Calculated properties

gahnite (zinc aluminate) by revTPSS => formation energy per atom -2.66 eV per atom [measured: formation enthalpy = -2067 kJ/mol, or -3.06 eV/atom (cubic)]